Compound & Symmetry & System & Functional & Remark & ΔE$_f$ [eV] \\
\hline
monoclinic Ga$_5$N$_2$P$_2$Sb & Cm & neutral phosphorus monovacancy (site 2 of 2), 30 atoms per supercell, pure elements as reference & DFT-LDA & doubtful: it includes the strain energy of another functional's geometry & 2.57 \\
boron monoselenide & - & neutral boron monovacancy in a sheet, supercell of 36 atoms, under boron-rich conditions & TM & doubtful: it includes the strain energy of another functional's geometry & 1.91 \\
triclinic Mg$_2$Pt$_3$Pd$_8$ & P-1 & neutral platinum-on-palladium antisite defect (next to 2 Mg, 8 Pd and 2 Pt), 26 atoms per supercell, pure elements as reference & rev-vdW-DF2 & doubtful: it includes the strain energy of another functional's geometry & 0.01 \\
monoclinic Hf$_2$ZrTiO$_8$ & C2/m & neutral zirconium-on-hafnium antisite defect, 36 atoms per supercell, pure elements as reference & DFT (PBEsol) & doubtful & 0.43 \\
orthorhombic Ag$_2$Cu$_3$Al$_8$ & Cmmm & neutral aluminum monovacancy (11-fold site), 26 atoms per supercell, pure elements as reference & r2SCAN+rVV10 & - & 0.53 \\
tetragonal MgZr$_4$Cu & P4/mmm & neutral zirconium-on-copper antisite defect, 24 atoms per supercell, pure elements as reference & PET-OMat-S (machine-learned potential) & - & 1.45 \\
tetragonal Zr$_2$Zn$_3$ & P4/mbm & neutral zinc monovacancy (9-fold site), supercell of 30 atoms, under zirconium-rich conditions & DFT-LDA & doubtful: it includes the strain energy of another functional's geometry & 1.78 \\
tetragonal Sc$_2$Pd$_2$Pb & P4/mbm & neutral nitrogen interstitial defect, 30 atoms per supercell, pure elements as reference & MS-PBEl & doubtful: it includes the strain energy of another functional's geometry & -0.05 \\
trigonal V$_2$CS$_2$ & P-3m1 & neutral carbon monovacancy, 35 atoms per supercell, pure elements as reference & DFT-LDA & doubtful: it includes the strain energy of another functional's geometry & 1.61 \\
hexagonal BaPdP & P-6m2 & neutral phosphorus monovacancy, 24 atoms per supercell, pure elements as reference & WC & doubtful: it includes the strain energy of another functional's geometry & 2.46 \\
monoclinic MgY$_2$ZrO$_6$ & P2$_1$/c & neutral oxygen monovacancy (site 3 of 3), 40 atoms per supercell, pure elements as reference & r2SCAN meta-GGA & - & 7.14 \\
Sc8C3N & R-3m & neutral N vacancy, 48-atom cell, from the pure elements & HSE06 hybrid DFT & doubtful: it includes the strain energy of another functional's geometry & 4.37 \\
trigonal Y$_3$PS$_2$ & P-3m1 & neutral phosphorus self-interstitial, 24 atoms per supercell, pure elements as reference & DFT (PBEsol) & - & 2.85 \\
TlGeVCl6 & P312 & neutral Li interstitial, 27-atom cell, from the pure elements & r2SCAN meta-GGA & - & -2.68 \\
Nb4Pt5Ge5 & P1 & neutral O interstitial, 28-atom cell, from the pure elements & r2SCAN+rVV10 & - & -1.46 \\
monoclinic Sr$_3$MgAg$_8$ & Cm & neutral silver monovacancy (site 2 of 4), 36 atoms per supercell, pure elements as reference & PET-OMAD-S (machine-learned potential) & - & 0.94 \\
α-niobium dioxide & I4$_1$/a & neutral niobium monovacancy (site 1 of 2), supercell of 48 atoms, under oxygen-rich conditions & DFT (PBEsol) & - & -5.16 \\
monoclinic Hf$_3$Zr$_2$CN$_4$ & C2/m & neutral nitrogen self-interstitial, 30 atoms per supercell, pure elements as reference & r2SCAN meta-GGA & doubtful: it includes the strain energy of another functional's geometry & 3.12 \\
hexagonal SrRh$_6$Sn$_3$As & P-6m2 & neutral strontium self-interstitial, 33 atoms per supercell, pure elements as reference & HSE06 hybrid DFT & doubtful: it includes the strain energy of another functional's geometry & 4.52 \\
tetragonal LaIrRhSb$_2$ & P4/nmm & neutral antimony-on-rhodium antisite defect, 30 atoms per supercell, pure elements as reference & r2SCAN meta-GGA & - & 1.56 \\
orthorhombic CaGa$_2$Al & Pnma & neutral gallium-on-aluminum antisite defect, 32 atoms per supercell, pure elements as reference & HSE06 hybrid DFT & doubtful: it includes the strain energy of another functional's geometry & -0.05 \\
orthorhombic TiMnO$_4$ & Cccm & neutral manganese monovacancy, 36 atoms per supercell, pure elements as reference & r2SCAN meta-GGA & - & 9.39 \\
pyrochlore gadolinium iridate & - & neutral iridium monovacancy, 44 atoms per supercell, pure elements as reference & DFT (PBEsol) & doubtful & 3.74 \\
monoclinic Cd$_5$HgSe$_4$Te$_2$ & Cm & neutral selenium monovacancy (site 1 of 4), 36 atoms per supercell, pure elements as reference & r2SCAN+SOC & doubtful: it includes the strain energy of another functional's geometry & 2.93 \\